DFT results

Within r2SCAN meta-GGA, CsPbAs (No. 160) is found to have a hole mass (harmonic mean over directions) of 0.404 m_e.
A sheet of Ca2HgBr6 (C2/m) (3 layers) was studied in r2SCAN+D3(BJ) (remark: doubtful), where its hole mass (harmonic mean over directions) equals 0.878 m_e.